At the DFT-HSE06 level, the neutral Cu vacancy in nickel copper tin antimonide Ni8CuSn2Sb [Cm, #8] (48-atom supercell, elemental reference states) (remark: doubtful: it includes the strain energy of another functional's geometry) shows a formation energy E_f of 0.5 eV.
According to DFT-HSE06, a neutral La self-interstitial in intermetallic La2YPt2 [P4/mbm, #127] (30-atom supercell, elemental reference states) (remark: doubtful: it includes the strain energy of another functional's geometry) has a formation energy E_f of 3.3 eV.
At the rVV10 level, the neutral Se vacancy (site 3 of 3) in Pt3TeS2Se3 [P3m1, #156] (36-atom supercell, elemental reference states) shows a formation energy E_f of 1.7 eV.
At the DFT-HSE06 level, the neutral Au vacancy (next to 8 Au and 4 Cu) in intermetallic PdAu6Cu [P4/mmm, #123] (32-atom supercell, elemental reference states) (remark: doubtful: it includes the strain energy of another functional's geometry) shows a formation energy E_f of 0.7 eV.
At the SevenNet-l3i5 (machine-learned potential) level, the neutral Hg vacancy (site 1 of 3) in ordered Hg0.75Zn0.25Se0.5Te0.5 [Pm, #6] (32-atom supercell, elemental reference states) shows a formation energy E_f of 0.5 eV.
According to PBEsol+D3(BJ), a neutral Br self-interstitial in cesium tin bromide CsSn2Br5 [Fmmm, #69] (32-atom supercell, elemental reference states) (remark: doubtful: it includes the strain energy of another functional's geometry) has a formation energy E_f of 0.1 eV.
At the SCAN+rVV10 level, neutral Ag on the Pd site in intermetallic SrPdAg4 [F-43m, #216] (24-atom supercell, elemental reference states) (remark: doubtful: it includes the strain energy of another functional's geometry) shows a formation energy E_f of -0.1 eV.
At the DFT (LDA) level, a neutral Mo-on-Zr antisite in Zr2MoGe6 [C222] (36-atom cell, from the pure elements) (remark: doubtful: it includes the strain energy of another functional's geometry) shows a formation energy E_f of 1.8 eV.
At the DFT-HSE06 level, a neutral N vacancy (site 3 of 3) in InGa6N7 [R3] (28-atom cell, from the pure elements) (remark: doubtful: it includes the strain energy of another functional's geometry) shows a formation energy E_f of 4.2 eV.
At the DFT-PBEsol level, the neutral Pt vacancy (next to 8 Ni and 4 Pt) in intermetallic NiPt [C2/m, #12] (32-atom cell, Ni-rich growth conditions) (remark: doubtful: it relaxed to a cell whose proportions differ from the given one's by over 8%) shows a formation energy E_f of 1.7 eV.
At the SevenNet-l3i5 (machine-learned potential) level, a neutral Rh-on-Ta antisite (next to 2 Rh and 12 Ta) in Ta5Rh [Cmmm] (36-atom cell, Ta-rich) shows a formation energy E_f of 0.0 eV.
At the r2SCAN+D3(BJ)-ATM level, a neutral Hf self-interstitial in magnesium yttrium hafnium oxide MgY2HfO6 [R3, #146] (40-atom supercell, elemental reference states) (remark: doubtful: it includes the strain energy of another functional's geometry) shows a formation energy E_f of 6.3 eV.